DFT results

VFe2Pd6 (space group Fmmm) | r2SCAN (remark: doubtful) | average DOS within approximately ±0.2 eV of the Fermi level 0.678 states/eV per atom | degree of spin polarisation around E$_{F}$ -53.37 % | maximum spin magnetic moment on a single atom 3.325 μ_B
B2 ScZn (space group Pm-3m), (110) surface, 14.0 Å film | LDA | average DOS within approximately ±0.2 eV of the Fermi level 1.145 states/eV per atom
Mo2C (space group P-31m), (10-10) surface, 9.0 Å film | HSE06 | average DOS within approximately ±0.2 eV of the Fermi level 0.568 states/eV per atom
W$_{3}$GeSi$_{5}$ (110) (space group I4mm), 6.8 Å film | optB88-vdW | average DOS within approximately ±0.2 eV of the Fermi level 0.666 states/eV per atom